{"formula": "Co3CsGe4", "sg": "R-3m, #166", "xc": "r²SCAN+rVV10", "mass density [g cm⁻³]": 5.39, "E_compound − E_competing phases [meV atom⁻¹]": 119, "cohesion energy [eV per atom]": 4.06, "electronic density of states at the Fermi level N(EF) [per eV per atom]": 0.72}
{"formula": "Ge2Ni3", "sg": "Pnma, #62", "xc": "DFT-r2SCAN", "mass density [g cm⁻³]": 8.54, "E_compound − E_competing phases [meV atom⁻¹]": -2, "cohesion energy [eV per atom]": 4.61, "electronic density of states at the Fermi level N(EF) [per eV per atom]": 0.57}
{"formula": "BGdMgO4", "sg": "Pnma, #62", "xc": "DFT-r2SCAN", "mass density [g cm⁻³]": 5.62, "E_compound − E_competing phases [meV atom⁻¹]": 56, "cohesion energy [eV per atom]": 6.48}
{"formula": "GaHfSe3", "sg": "R-3, #148", "xc": "r²SCAN+D4", "mass density [g cm⁻³]": 6.46, "E_compound − E_competing phases [meV atom⁻¹]": 122}
{"formula": "TaSb2", "sg": "C2/m", "xc": "DFT-r2SCAN", "mass density [g cm⁻³]": 10.33, "E_compound − E_competing phases [meV atom⁻¹]": -55, "cohesion energy [eV per atom]": 4.53, "electronic density of states at the Fermi level N(EF) [per eV per atom]": 0.11}
{"formula": "Ir2AsP3", "sg": "P21", "xc": "r²SCAN+rVV10", "mass density [g cm⁻³]": 9.72, "E_compound − E_competing phases [meV atom⁻¹]": 47, "cohesion energy [eV per atom]": 5.54}
{"formula": "CuGaGeP4Si", "sg": "I-4, #82", "xc": "r²SCAN+rVV10", "mass density [g cm⁻³]": 3.97, "E_compound − E_competing phases [meV atom⁻¹]": 2, "cohesion energy [eV per atom]": 4.08}
{"formula": "CCdZr2", "sg": "P63/mmc, #194", "xc": "DFT-r2SCAN", "mass density [g cm⁻³]": 6.94, "E_compound − E_competing phases [meV atom⁻¹]": 29, "cohesion energy [eV per atom]": 5.64, "electronic density of states at the Fermi level N(EF) [per eV per atom]": 0.53}
{"formula": "Bi2CoO4", "sg": "P-421c", "xc": "r²SCAN+U", "mass density [g cm⁻³]": 8.20, "E_compound − E_competing phases [meV atom⁻¹]": 29}
{"formula": "O12STe3", "sg": "P-1, #2", "xc": "DFT-r2SCAN", "mass density [g cm⁻³]": 5.06, "E_compound − E_competing phases [meV atom⁻¹]": 29, "cohesion energy [eV per atom]": 3.71}
{"formula": "Be2MgO10Si2Y2", "sg": "P21, #4", "xc": "DFT-r2SCAN", "mass density [g cm⁻³]": 3.90, "E_compound − E_competing phases [meV atom⁻¹]": 107, "cohesion energy [eV per atom]": 6.50}
{"formula": "BBa6Mo5O23", "sg": "P-1, #2", "xc": "r²SCANh", "mass density [g cm⁻³]": 4.72, "E_compound − E_competing phases [meV atom⁻¹]": 46}
{"formula": "zinc-blende AlSb", "xc": "r²SCAN+rVV10", "mass density [g cm⁻³]": 4.23, "E_compound − E_competing phases [meV atom⁻¹]": -238, "cohesion energy [eV per atom]": 3.51, "expt.": "density = 4.218 g/cm³ (sphalerite), cohesive energy = 160 kcal/mol"}
{"formula": "CrGeO6Sb", "sg": "P42nm, #102", "xc": "r²SCAN+U", "mass density [g cm⁻³]": 6.15, "E_compound − E_competing phases [meV atom⁻¹]": -1}
{"formula": "Cu2Ni4O12Te3", "sg": "P-1, #2", "xc": "r²SCAN+U", "mass density [g cm⁻³]": 5.91, "E_compound − E_competing phases [meV atom⁻¹]": 43}
{"formula": "B3O6Y", "sg": "P-1, #2", "xc": "r²SCAN+rVV10", "mass density [g cm⁻³]": 3.56, "E_compound − E_competing phases [meV atom⁻¹]": 42, "cohesion energy [eV per atom]": 7.01}